Simulation summary

With r2SCAN, we obtain for W2CrMn3 (R-3m) (remark: doubtful) a total magnetic moment per atom of 0.8 μB per atom.
With r²SCAN-L, we obtain for Ba3Ta2CrO9 (P-3m1) (+2% uniaxial strain along [0001], other dimensions held) a total magnetic moment per atom of 0.1 μB per atom.
With LDA, we obtain for RbNaMoF6 (P312) a total magnetic moment per atom of 0.2 μB per atom.
With HSE06, we obtain for Co2P2O7 (C2/m) (up-up-down magnetic order) a total magnetic moment per atom of 0.2 μB per atom.